FeB-type TiSi (Pnma), (010) surface, 7.3 Å film by DFT (PBEsol) => work function 4.01 eV
HFeSe$_2$ (Pnma, #62), (100) surface plane, 17.9 Å film by DFT (PBE) (remark: doubtful: it includes the strain energy of another functional's geometry) => surface energy 0.36 J/m²